First-principles data

Mg2Cd2Se3Te (No. 160) by MACE-MPA-0+D3(BJ) (machine-learned potential) => volume per atom 29.0 Å3/atom
SrMg5Sn2O (No. 8) by DFT (PBEsol) => incompressibility 47 GPa